First-principles data

Compound, System, Functional, Remark, Greatest force pulling the departing fragment back [eV/Å], Rise of the departing fragment at the greatest force [Å]
"reconstructed, unterminated monoclinic HfO₂ (001)", "recoil ejection of Hf from the surface, kick along the outward normal to the Hf atom, which has 5 Hf-O bonds to the surface and lies 0.92 Å below the highest atom, 1.06 nm² cell at 0 K, one trajectory after a recoil of 15.09 eV, the departing fragment being the kicked atoms with any ligands that hung on them, less any that have broken away", r2SCAN molecular dynamics, "may be off, as the trajectory didn't conserve energy well", 5.57, 2.37